DFT results

## trigonal Pb2HgSe2Te [P-3m1]
r2SCAN-L results
atomic volume: 29 A^3/atom

## rhombohedral Hf2In2N [R-3m], at a pressure of 12 GPa
DFT (r2SCAN) results
atomic volume: 17 A^3/atom